Relaxed structures from a DFT study of these cases:
- an N vacancy with added H near the interface of SiO2 on the polar faces of GaN
- an N vacancy near the interface of SiO2 on the polar faces of GaN

They can include metastable forms and reference structures, such as a clean host or a free molecule. Learned potentials proposed many of the starting structures, and made any amorphous part.

A periodic cell (Ga79H7N74O73Si33, charge +4), relaxed in r2SCAN:
266
Lattice="11.4786 0 0 -0.4415 11.4701 0 0.483 -0.349 25.1699" pbc="T T T"
N 8.417 7.199 0.499
N 2.253 8.841 0.472
N 4.537 11.102 0.63
N 9.331 4.183 0.731
N 0.074 6.479 0.747
N 5.358 7.996 0.717
N 6.196 4.878 0.783
N 3.168 5.727 0.75
N 10.661 9.557 0.845
N 7.669 10.333 0.847
N 1.838 0.456 0.861
N 10.26 1.185 0.934
N 7.14 1.917 0.926
N 0.954 3.464 0.883
N 4.047 2.718 1.004
Ga 4.019 9.336 1.237
Ga 7.96 5.434 1.268
Ga 1.831 7.056 1.291
Ga 10.2 7.729 1.254
Ga 7.146 8.532 1.324
Ga 0.977 10.087 1.331
Ga 6.707 0.099 1.385
Ga 3.662 0.875 1.364
Ga 8.918 2.427 1.444
Ga 11.07 4.736 1.38
Ga 4.938 6.193 1.397
Ga 0.513 1.695 1.514
Ga 5.82 3.177 1.543
Ga 2.703 3.994 1.466
Ga 9.398 10.88 1.493
N 7.985 5.485 3.286
N 1.827 7.033 3.293
N 10.184 7.762 3.272
N 7.115 8.521 3.299
N 4.014 9.302 3.257
N 0.957 10.055 3.31
N 6.677 0.105 3.362
N 3.608 0.879 3.364
N 8.879 2.424 3.413
N 2.696 3.972 3.414
N 11.08 4.711 3.358
N 4.906 6.243 3.353
N 9.349 10.83 3.432
N 0.52 1.664 3.451
N 5.792 3.181 3.47
Ga 0.052 6.509 3.914
Ga 8.435 7.25 3.929
Ga 5.334 8.035 3.928
Ga 10.676 9.53 3.943
Ga 1.844 0.358 3.975
Ga 10.218 1.155 4.013
Ga 7.114 1.884 4.003
Ga 4.008 2.668 4.015
Ga 0.933 3.46 4.014
Ga 9.302 4.225 3.957
Ga 6.235 4.986 3.985
Ga 3.138 5.763 3.98
Ga 2.273 8.796 3.956
Ga 7.564 10.304 3.954
Ga 4.469 11.063 3.966
N 9.286 4.216 5.941
N 0.044 6.495 5.934
N 8.417 7.262 5.931
N 5.321 8.027 5.937
N 10.672 9.539 5.926
N 7.551 10.311 5.932
N 1.817 0.346 5.954
N 10.206 1.138 5.984
N 7.08 1.894 5.959
N 3.988 2.68 5.993
N 0.925 3.44 5.975
N 6.203 4.988 5.966
N 3.131 5.756 5.961
N 2.255 8.787 5.958
N 4.451 11.061 5.961
Ga 6.663 0.107 6.55
Ga 0.514 1.637 6.549
Ga 8.848 2.412 6.509
Ga 11.062 4.698 6.521
Ga 7.961 5.481 6.544
Ga 10.191 7.776 6.505
Ga 7.082 8.544 6.523
Ga 9.33 10.797 6.521
Ga 3.567 0.878 6.564
Ga 5.77 3.191 6.551
Ga 2.676 3.985 6.584
Ga 4.882 6.252 6.599
Ga 1.808 7.011 6.574
Ga 4.008 9.289 6.595
Ga 0.937 10.052 6.593
N 6.662 0.107 8.53
N 3.553 0.893 8.543
N 0.522 1.619 8.53
N 8.817 2.395 8.463
N 5.759 3.202 8.533
N 11.038 4.657 8.52
N 10.158 7.78 8.517
N 7.072 8.556 8.521
N 9.342 10.777 8.502
N 2.645 4.02 8.569
N 7.938 5.482 8.567
N 4.864 6.244 8.632
N 1.769 6.996 8.584
N 3.995 9.279 8.626
N 0.931 10.042 8.627
Ga 10.184 1.136 8.989
Ga 9.249 4.15 9.048
Ga -0.022 6.462 8.998
Ga 8.382 7.284 8.996
Ga 7.062 1.903 9.117
Ga 3.967 2.714 9.089
Ga 0.919 3.394 9.134
Ga 7.574 10.332 9.133
Ga 4.448 11.114 9.118
Ga 1.825 0.36 9.23
Ga 6.176 4.95 9.208
Ga 5.357 8.016 9.198
Ga 2.22 8.743 9.246
Ga 10.647 9.53 9.186
Ga 3.09 5.769 9.31
N 10.154 1.153 10.88
N 3.913 2.782 10.994
N 9.207 4.111 11.044
N 11.223 6.374 10.973
O 8.312 7.318 11.029
N 7.026 1.91 11.098
N 7.654 10.358 11.096
N 4.454 11.153 11.115
N 0.863 3.352 11.199
N 1.851 0.359 11.298
N 6.227 4.927 11.305
N 3.128 5.816 11.346
H 0.679 6.624 11.256
N 5.413 8.049 11.258
N 2.3 8.756 11.278
N 10.672 9.44 11.332
Ga 10.964 4.56 11.436
Ga 4.068 9.371 11.48
Ga 8.811 2.313 11.644
Ga 6.692 0.134 11.714
Ga 0.364 1.511 11.714
Ga 5.649 3.065 11.747
Ga 8.012 5.436 11.674
Ga 10.061 7.669 11.734
Ga 9.438 10.9 11.669
Ga 3.646 1.03 11.753
Ga 2.639 3.967 11.885
Ga 4.951 6.236 11.929
Ga 7.092 8.721 11.911
Ga 1.004 10.041 12.005
Ga 2.249 7.196 12.45
O 9.226 6.107 13.012
O 10.971 0.381 13.16
O 4.737 1.832 13.2
H 0.967 6.83 13.233
O 8.939 2.069 13.441
H 2.548 3.745 13.392
O 6.242 11.19 13.451
O 7.592 8.916 13.662
O 5.054 6.274 13.757
O 1.445 9.851 13.769
Si 9.857 1.004 14.232
O 3.123 7.902 14.3
Si 7.198 10.334 14.418
Si 9.324 5.589 14.557
O 6.127 3.338 14.662
O 10.302 4.345 14.744
O 8.584 11.167 14.723
Si 4.921 2.224 14.783
Si 2.488 9.383 14.88
Si 4.054 6.638 14.956
O 3.782 10.331 14.993
O 7.855 5.304 15.154
O 2.955 5.465 15.181
O 9.963 6.937 15.266
O 10.633 1.775 15.419
O 3.579 2.882 15.392
O 5.407 1.039 15.74
O 1.047 3.579 15.658
Si 6.922 4.121 15.833
O 6.314 10.179 15.774
Si 10.958 3.299 15.857
Si 2.578 4.047 15.906
Si 4.885 10.918 16.053
O 4.806 7.083 16.332
O 1.854 9.206 16.341
Si 9.388 7.568 16.58
O 8.769 8.997 16.553
O 7.865 3.127 16.67
O 5.84 4.789 16.812
O 10.993 10.173 16.914
O 10.31 3.544 17.333
O 2.679 4.292 17.462
Si 9.495 10.141 17.529
Si 5.433 6.174 17.564
Si 0.894 9.567 17.593
O 4.419 10.682 17.568
O 8.999 -0.056 17.696
O 9.365 6.643 17.815
Si 8.814 3.314 17.991
O 6.799 6.741 18.274
O 0.611 8.13 18.316
O 1.431 10.701 18.606
O 4.325 5.922 18.689
O 8.316 4.601 18.844
Si 3.011 4.967 18.879
Si 8.199 6.198 18.921
O 8.619 2.079 18.991
O 9.639 9.436 18.966
Si 5.138 -0.25 19.093
O 6.714 0.138 19.105
Si 8.264 0.504 19.083
O 4.342 1.145 19.325
O 1.763 5.888 19.337
Si 1.115 7.333 19.682
O 3.363 3.718 19.807
Si 1.552 -0.039 20.054
O 1.91 1.535 20.054
O 4.271 9.992 20.084
Si 3.42 2.158 20.22
O 8.626 6.84 20.31
O 2.261 8.262 20.31
O 8.928 -0.193 20.385
Si 9.725 10.242 20.398
O 11.047 11.157 20.424
O 11.28 7.075 20.616
Si 3.05 9.481 21.051
O 2.041 10.746 21.169
Si 9.833 7.417 21.272
O 9.696 9.027 21.439
O 4.048 2.243 21.69
O 5.336 0.032 22.36
O 3.297 8.942 22.56
O 9.594 6.74 22.734
Si 4.834 1.472 22.855
O 5.741 8.941 23.443
O 4.888 4.446 23.541
O 1.123 7.624 23.499
O 9.736 2.236 23.639
O 11.009 4.617 23.568
O 2.294 5.003 23.584
O 1.078 1.181 23.745
O 6.041 2.214 23.651
O 8.329 4.44 23.668
O 6.936 6.555 23.661
O 7.75 -0.256 23.825
O 4.236 6.889 23.828
O 8.344 8.627 23.782
Si 2.271 8.689 23.818
Ga 5.566 10.677 23.81
O 9.877 10.66 23.833
Si 8.496 7.033 23.908
O 1.597 10.179 23.889
O 3.659 1.029 23.953
Ga 6.573 3.995 23.999
Ga 0.748 5.884 23.951
Ga 10.813 0.9 24.124
Si 9.753 3.774 24.07
Si 3.74 5.357 24.116
Si 5.695 7.536 24.11
Si 8.412 10.154 24.239
Si 2.271 0.266 24.259
H 1.455 3.064 25.027
H 11.093 9.332 24.997
H 7.581 1.545 25.068
H 4.603 2.401 25.157

A periodic cell (Ga79H7N74O73Si33, charge +4), relaxed in r2SCAN:
266
Lattice="11.4786 0 0 -0.4415 11.4701 0 0.483 -0.349 25.1699" pbc="T T T"
N 2.263 8.8 0.433
N 8.41 7.189 0.472
N 4.539 11.103 0.603
N 9.342 4.164 0.7
N 3.178 5.706 0.718
N 0.077 6.45 0.728
N 5.358 7.996 0.668
N 1.835 0.423 0.841
N 6.211 4.869 0.762
N 10.665 9.541 0.804
N 7.67 10.332 0.823
N 10.268 1.165 0.892
N 7.155 1.905 0.899
N 0.967 3.436 0.855
N 4.067 2.707 1.003
Ga 10.207 7.712 1.227
Ga 4.02 9.33 1.203
Ga 3.663 0.863 1.35
Ga 7.979 5.42 1.255
Ga 1.84 7.034 1.267
Ga 7.148 8.525 1.299
Ga 0.99 10.048 1.296
Ga 6.708 0.095 1.373
Ga 8.934 2.409 1.426
Ga 2.714 3.974 1.448
Ga 11.081 4.707 1.365
Ga 4.951 6.187 1.363
Ga 0.517 1.669 1.494
Ga 5.843 3.165 1.527
Ga 9.407 10.865 1.47
N 10.204 7.748 3.236
N 4.038 9.291 3.219
N 6.703 0.095 3.345
N 3.624 0.862 3.342
N 11.1 4.689 3.332
N 8.017 5.467 3.261
N 4.934 6.228 3.313
N 1.848 7.015 3.255
N 7.14 8.507 3.269
N 0.972 10.039 3.276
N 0.532 1.647 3.429
N 8.906 2.405 3.392
N 5.826 3.16 3.45
N 2.713 3.949 3.392
N 9.369 10.818 3.405
Ga 3.163 5.746 3.939
Ga 0.072 6.491 3.883
Ga 8.462 7.234 3.911
Ga 5.359 8.022 3.895
Ga 2.294 8.783 3.915
Ga 10.691 9.514 3.921
Ga 7.589 10.289 3.941
Ga 4.495 11.05 3.939
Ga 1.86 0.343 3.954
Ga 10.238 1.137 4.014
Ga 7.149 1.871 4.006
Ga 4.04 2.65 3.989
Ga 0.947 3.44 4.002
Ga 9.329 4.203 3.952
Ga 6.266 4.968 3.955
N 1.844 0.345 5.936
N 9.327 4.193 5.928
N 6.251 4.961 5.922
N 3.17 5.734 5.904
N 0.079 6.479 5.881
N 8.464 7.239 5.907
N 5.363 8.011 5.892
N 2.285 8.781 5.902
N 10.691 9.529 5.899
N 7.589 10.292 5.918
N 4.497 11.053 5.926
N 10.235 1.122 5.988
N 7.137 1.878 5.968
N 4.039 2.657 5.962
N 0.941 3.425 5.963
Ga 6.707 0.087 6.544
Ga 3.609 0.857 6.529
Ga 5.819 3.178 6.544
Ga 2.713 3.958 6.522
Ga 11.09 4.706 6.527
Ga 8.002 5.455 6.533
Ga 4.93 6.224 6.536
Ga 1.844 6.994 6.51
Ga 10.245 7.758 6.496
Ga 7.128 8.517 6.5
Ga 4.044 9.277 6.536
Ga 0.959 10.039 6.549
Ga 9.361 10.783 6.535
Ga 0.536 1.627 6.557
Ga 8.9 2.407 6.551
N 6.72 0.08 8.534
N 3.609 0.862 8.513
N 8.891 2.403 8.525
N 5.822 3.185 8.531
N 2.693 3.971 8.481
N 11.07 4.691 8.523
N 7.986 5.454 8.531
N 4.933 6.203 8.53
N 1.848 6.984 8.48
N 10.249 7.765 8.489
N 7.132 8.509 8.496
N 4.039 9.275 8.543
N 9.369 10.77 8.529
N 0.546 1.619 8.57
N 0.949 10.04 8.561
Ga 4.016 2.69 9.037
Ga 8.48 7.24 8.961
Ga 10.212 1.109 9.072
Ga 7.125 1.88 9.124
Ga 0.954 3.443 9.086
Ga 9.294 4.185 9.139
Ga 0.092 6.48 9.067
Ga 5.374 7.977 9.094
Ga 2.253 8.742 9.135
Ga 7.61 10.272 9.139
Ga 4.503 11.08 9.096
Ga 1.878 0.331 9.16
Ga 6.241 4.952 9.218
Ga 3.16 5.724 9.165
Ga 10.682 9.514 9.206
N 3.973 2.73 10.942
O 8.53 7.268 10.92
N 10.213 1.113 11.025
N 0.092 6.452 11.02
N 7.11 1.856 11.106
N 0.901 3.438 11.136
N 3.154 5.723 11.119
N 5.36 7.989 11.098
N 2.262 8.734 11.127
N 7.65 10.222 11.135
N 4.494 11.083 11.128
N 9.233 4.226 11.161
N 1.897 0.35 11.289
N 6.249 4.952 11.328
N 10.697 9.449 11.286
Ga 0.497 1.618 11.43
Ga 4.027 9.281 11.396
Ga 11.023 4.717 11.508
Ga 5.73 3.081 11.649
Ga 6.741 0.061 11.707
Ga 3.712 0.998 11.689
Ga 8.875 2.387 11.696
Ga 10.276 7.618 11.728
Ga 7.106 8.483 11.691
Ga 2.705 3.954 11.791
Ga 1.829 6.94 11.846
Ga 9.4 10.817 11.798
Ga 8.015 5.618 11.916
Ga 4.853 6.236 11.876
Ga 1.012 9.994 11.936
O 4.887 1.873 13.147
O 9.722 6.197 13.115
O 7.323 7.225 13.069
H 2.709 3.82 13.322
H 1.572 6.829 13.359
O 8.921 2.173 13.49
O 6.404 11.046 13.458
O 9.781 11.26 13.526
H 6.526 7.087 13.628
O 4.817 6.57 13.715
O 1.341 9.785 13.721
Si 9.65 1.037 14.371
O 6.334 3.416 14.584
Si 5.109 2.353 14.669
Si 9.686 5.71 14.698
O 10.516 4.34 14.821
Si 7.074 -0.107 14.975
O 3.026 8.082 14.965
Si 2.269 9.51 14.979
O 3.432 10.676 15.046
O 8.13 5.358 15.124
Si 3.971 6.764 15.087
O 10.809 1.738 15.257
O 3.049 5.437 15.328
O 8.498 0.435 15.392
O 3.805 2.85 15.441
O 5.729 0.998 15.502
O 10.435 6.85 15.607
O 1.236 3.427 15.691
Si 11.124 3.211 15.842
Si 7.165 4.191 15.769
O 5.939 10.236 15.921
Si 2.724 3.979 15.958
Si 4.529 11.017 16.156
O 4.958 7.02 16.377
O 1.53 9.682 16.412
O 8.041 3.117 16.582
O 6.009 4.728 16.753
O 9.023 8.617 16.868
O 10.589 10.58 16.907
Si 10.158 7.486 17.065
O 10.469 3.341 17.343
O 2.817 4.088 17.541
Si 0.465 9.96 17.549
Si 5.559 6.069 17.565
Si 9.226 10.033 17.631
O 4.035 11.136 17.631
O 7.931 10.927 17.837
Si 8.944 3.157 17.948
O 0.099 8.157 17.918
O 9.637 6.349 18.027
O 6.928 6.551 18.313
O 4.388 5.814 18.661
O 8.699 1.817 18.807
Si 2.977 5.009 18.843
O 0.933 10.873 18.77
O 8.414 4.37 18.895
Si 8.326 5.987 18.94
O 1.701 6.06 18.965
Si 7.999 0.393 19.14
O 9.786 9.654 19.097
Si 4.844 0.031 19.202
O 6.408 0.419 19.252
O 4.022 1.392 19.44
Si 0.904 7.382 19.43
O 1.947 8.501 19.873
O 3.009 3.933 20.03
O 4.005 10.153 20.013
Si 1.229 0.114 20.276
O 1.646 1.673 20.316
Si 3.135 2.359 20.414
O 8.583 6.694 20.36
O 11.179 7.129 20.468
O 8.191 11.182 20.467
Si 9.557 10.322 20.568
O 11.206 -0.108 20.818
Si 2.784 9.518 20.893
O 1.806 10.766 21.206
Si 9.748 7.393 21.259
O 9.55 8.99 21.46
O 3.909 2.375 21.811
O 5.268 0.104 22.328
O 3.104 8.739 22.262
O 9.603 6.751 22.746
Si 4.785 1.537 22.872
O 5.572 8.965 23.396
O 4.915 4.51 23.494
O 11.013 4.589 23.517
O 1.077 7.6 23.496
O 9.739 2.22 23.606
O 6.025 2.25 23.636
O 8.34 4.452 23.643
O 2.292 4.985 23.555
O 6.895 6.562 23.61
O 1.079 1.08 23.683
Si 2.306 8.6 23.727
O 7.722 -0.278 23.773
O 4.17 6.917 23.801
O 8.246 8.611 23.776
O 1.786 10.145 23.834
O 9.839 10.634 23.778
Ga 5.528 10.715 23.766
Ga 0.739 5.851 23.945
Si 8.465 7.017 23.895
O 3.655 1.063 23.995
Si 9.757 3.758 24.043
Ga 6.58 4.024 23.986
Ga 10.808 0.87 24.087
Si 3.732 5.358 24.09
Si 5.656 7.555 24.066
Si 2.297 0.23 24.249
Si 8.38 10.141 24.221
H 7.599 1.537 25.042
H 1.472 3.044 25
H 11.094 9.302 24.955
H 4.63 2.391 25.16

A periodic cell (Ga79H7N74O73Si33, charge +2), relaxed in r2SCAN:
266
Lattice="11.4786 0 0 -0.4415 11.4701 0 0.483 -0.349 25.1699" pbc="T T T"
N 2.306 8.861 0.443
N 8.461 7.212 0.517
N 4.596 11.13 0.611
N 9.384 4.196 0.717
N 3.225 5.747 0.73
N 0.122 6.494 0.731
N 5.412 8.025 0.697
N 6.251 4.895 0.76
N 10.712 9.575 0.836
N 1.89 0.475 0.857
N 10.317 1.203 0.917
N 7.199 1.941 0.908
N 1.014 3.483 0.862
N 7.723 10.367 0.856
N 4.114 2.739 0.98
Ga 4.075 9.364 1.214
Ga 3.721 0.898 1.346
Ga 8.016 5.445 1.269
Ga 1.885 7.077 1.266
Ga 10.255 7.746 1.252
Ga 7.201 8.559 1.323
Ga 1.034 10.103 1.313
Ga 6.759 0.128 1.382
Ga 8.98 2.444 1.44
Ga 2.766 4.011 1.445
Ga 11.126 4.752 1.365
Ga 5 6.216 1.374
Ga 0.566 1.717 1.503
Ga 5.883 3.2 1.533
Ga 9.458 10.904 1.492
N 4.097 9.33 3.229
N 3.684 0.906 3.342
N 11.151 4.734 3.334
N 8.065 5.508 3.276
N 4.993 6.267 3.326
N 1.907 7.057 3.263
N 10.258 7.786 3.26
N 7.195 8.547 3.292
N 1.03 10.083 3.285
N 6.756 0.138 3.355
N 0.588 1.692 3.434
N 8.955 2.451 3.405
N 2.772 3.991 3.388
N 9.425 10.861 3.425
N 5.874 3.205 3.455
Ga 0.131 6.53 3.897
Ga 8.513 7.273 3.934
Ga 5.415 8.06 3.914
Ga 2.355 8.828 3.925
Ga 10.752 9.557 3.931
Ga 1.919 0.39 3.957
Ga 10.293 1.185 4.023
Ga 7.195 1.915 4.015
Ga 4.09 2.692 4.005
Ga 1.005 3.488 4.001
Ga 9.382 4.251 3.963
Ga 6.32 5.01 3.981
Ga 3.225 5.783 3.952
Ga 7.641 10.333 3.954
Ga 4.548 11.092 3.952
N 1.905 0.391 5.924
N 1.004 3.475 5.948
N 9.38 4.252 5.934
N 6.317 5.011 5.948
N 3.25 5.77 5.915
N 0.147 6.519 5.891
N 8.519 7.287 5.933
N 5.428 8.051 5.909
N 2.359 8.834 5.903
N 10.763 9.574 5.899
N 7.644 10.34 5.925
N 4.553 11.095 5.933
N 10.292 1.177 5.988
N 7.181 1.931 5.969
N 4.09 2.705 5.972
Ga 3.661 0.902 6.546
Ga 8.947 2.463 6.549
Ga 11.151 4.734 6.542
Ga 1.927 7.043 6.502
Ga 10.31 7.805 6.492
Ga 7.182 8.573 6.527
Ga 9.424 10.829 6.527
Ga 6.76 0.139 6.556
Ga 0.608 1.681 6.556
Ga 5.866 3.23 6.567
Ga 2.76 4.004 6.557
Ga 8.063 5.504 6.577
Ga 5.002 6.273 6.586
Ga 4.118 9.317 6.565
Ga 1.032 10.092 6.562
N 1.956 7.04 8.445
N 6.771 0.14 8.528
N 3.657 0.907 8.509
N 0.622 1.673 8.528
N 8.928 2.468 8.5
N 5.862 3.253 8.542
N 2.729 4.019 8.512
N 11.13 4.712 8.515
N 10.317 7.815 8.48
N 7.199 8.584 8.53
N 9.445 10.812 8.495
N 8.055 5.529 8.603
N 5.03 6.26 8.588
N 4.142 9.308 8.56
N 1.037 10.095 8.56
Ga 8.55 7.332 8.945
Ga 10.288 1.175 8.992
Ga 0.191 6.512 8.988
Ga 7.162 1.944 9.121
Ga 4.057 2.731 9.059
Ga 2.349 8.792 9.14
Ga 4.55 11.131 9.112
Ga 1.923 0.402 9.213
Ga 0.99 3.46 9.179
Ga 9.363 4.226 9.188
Ga 3.241 5.769 9.189
Ga 5.472 8.028 9.202
Ga 10.77 9.567 9.186
Ga 7.686 10.365 9.154
Ga 6.312 4.985 9.305
N 10.265 1.154 10.878
N 3.969 2.745 10.949
N 0.253 6.496 10.862
N 7.116 1.943 11.081
N 3.274 5.757 11.125
O 8.604 7.505 11.098
N 2.381 8.782 11.105
N 7.752 10.388 11.117
N 4.527 11.142 11.098
N 0.9 3.435 11.223
N 9.307 4.196 11.177
H 8.326 6.583 11.216
N 1.927 0.403 11.294
N 5.509 8.039 11.253
N 10.808 9.494 11.258
N 6.29 4.915 11.436
Ga 4.126 9.339 11.484
Ga 8.941 2.324 11.615
Ga 11.091 4.831 11.585
Ga 6.773 0.17 11.699
Ga 3.732 1.027 11.745
Ga 0.45 1.582 11.699
Ga 5.676 3.057 11.738
Ga 10.544 7.66 11.732
Ga 9.55 10.903 11.704
Ga 2.723 3.993 11.806
Ga 1.942 6.98 11.799
Ga 1.127 10.046 11.93
Ga 4.936 6.249 12.025
Ga 7.134 8.789 11.962
Ga 7.928 4.876 12.476
O 10.512 6.158 12.993
O 10.897 0.324 13.203
O 4.858 1.985 13.207
H 2.756 3.942 13.328
H 1.634 6.9 13.295
O 8.867 2 13.408
O 6.15 11.163 13.403
O 7.467 8.907 13.73
O 1.423 9.748 13.676
O 4.865 6.389 13.837
Si 9.512 5.62 14.176
Si 9.767 0.951 14.257
Si 7.051 10.333 14.448
Si 4.923 2.398 14.808
O 6.054 3.606 14.819
O 8.433 11.163 14.772
O 10.072 4.296 14.87
O 3.172 8.089 14.859
Si 2.36 9.49 14.953
O 3.502 10.656 14.967
Si 3.942 6.695 15.138
O 9.459 6.896 15.144
O 3.484 2.92 15.321
O 2.836 5.5 15.308
O 10.543 1.744 15.424
O 0.936 3.59 15.6
O 5.419 1.186 15.737
O 6.054 10.213 15.722
Si 10.86 3.266 15.887
Si 2.468 4.045 15.915
O 7.344 5.79 15.866
Si 4.694 11.07 15.998
Si 6.731 4.282 16.146
O 1.509 9.515 16.306
Si 8.421 6.945 16.389
O 4.783 6.823 16.55
O 7.866 3.282 16.685
O 8.116 8.515 16.651
O 10.466 9.817 16.837
O 5.568 4.448 17.25
O 10.315 3.423 17.41
O 2.564 4.109 17.499
Si 0.461 9.563 17.515
Si 8.989 9.627 17.49
O 4.194 10.798 17.5
O 8.09 10.959 17.658
O 9.068 6.41 17.763
Si 5.235 5.934 17.854
Si 8.803 3.2 18.025
O 0.493 8.144 18.31
O 0.873 10.782 18.515
O 6.599 6.412 18.628
O 8.596 1.804 18.78
Si 2.708 4.845 18.92
O 4.033 5.794 18.906
Si 4.865 -0.182 19.034
Si 7.999 0.312 18.971
Si 8.132 5.957 19.025
O 9.337 9.17 19.006
O 6.408 0.29 19.108
O 8.333 4.348 19.071
O 1.428 5.786 19.205
O 3.975 1.149 19.288
Si 0.984 7.291 19.605
O 2.878 3.633 19.945
O 4.033 10.038 20.012
Si 1.174 -0.161 20.055
O 2.28 8.028 20.222
O 1.624 1.378 20.284
Si 3.103 2.08 20.3
O 8.127 11.076 20.317
O 8.618 6.625 20.395
Si 9.403 10.09 20.355
O 10.674 11.076 20.473
O 11.233 7.144 20.669
Si 2.87 9.36 20.935
O 1.667 10.436 21.036
Si 9.759 7.36 21.29
O 9.441 8.941 21.474
O 3.937 2.189 21.677
O 5.347 0.046 22.328
O 3.244 8.921 22.46
Si 4.83 1.483 22.808
O 9.633 6.737 22.802
O 5.729 8.965 23.415
O 4.924 4.474 23.516
O 1.12 7.653 23.519
O 6.05 2.241 23.574
O 9.776 2.232 23.634
O 11.063 4.599 23.555
O 2.329 5.039 23.575
O 1.125 1.195 23.739
O 8.368 4.427 23.654
O 6.967 6.563 23.661
O 7.794 -0.244 23.812
O 4.271 6.916 23.813
O 8.326 8.632 23.845
Si 2.295 8.702 23.776
Ga 5.606 10.709 23.771
O 9.92 10.652 23.838
Ga 0.769 5.902 23.931
Si 8.524 7.043 23.939
O 1.655 10.205 23.877
O 3.708 1.039 23.965
Ga 6.607 4.006 23.969
Ga 10.859 0.897 24.103
Si 9.795 3.773 24.056
Si 3.779 5.385 24.098
Si 5.733 7.564 24.091
Si 8.451 10.169 24.248
Si 2.317 0.285 24.262
H 1.51 3.082 25.008
H 11.139 9.345 24.989
H 7.654 1.564 25.051
H 4.677 2.417 25.134
